Computed values

When orthorhombic SrPbZr2O6 [Pmm2, no. 25] is calculated with PBE, the CBM effective mass is 1.21 m0.
We ran PBEsol on tetragonal HZO (HfZrO4) [P-4m2, no. 115] (+1% uniaxial strain along [110]) and found that its CBM effective mass is 0.84 m0.